r²SCAN ΔSCF on r²SCAN+rVV10 geometries run on β-Si3N4(0001) (6.0 NH2/nm², 6.0 NH/nm²), surface N atom (bonded to H and Si, and to Si of the adsorbate; donating an H bond to N; level with the adsorbate-free surface's top heavy atom) beside the adsorbed product of the step N-H* + Si2Cl6 → N-Si(SiCl3)Cl2* + HCl (SiCl3 = trichlorosilyl), adsorbed at an areal density of 0.67/nm² (remark: its lab check passed, but had no case like this; the product may have lower forms) finished: binding energy Eb of the nitrogen 1s level with respect to the vacuum level of the surface without adsorbates (calibrated to one measured line) = 401.74 eV, N 1s core-level shift with respect to the substrate line = 1.32 eV, initial-state contribution to the substrate-referenced nitrogen 1s binding-energy shift = 1.08 eV, N 1s XPS shift due to final-state effects, measured from the substrate's own peak = 0.24 eV
r²SCAN ΔSCF on r²SCAN+rVV10 geometries run on α-cristobalite SiO2(101) with 4.9 single silanols per nm², N atom (in a molecule with no bond to the surface; bonded to 2 C and Sn) of intact adsorbed Sn(NMe2)4, coverage 0.61 per nm² (remark: its lab check passed, but had no case like this) finished: binding energy Eb of the nitrogen 1s level with respect to the vacuum level of the surface without adsorbates (calibrated to one measured line) = 404.26 eV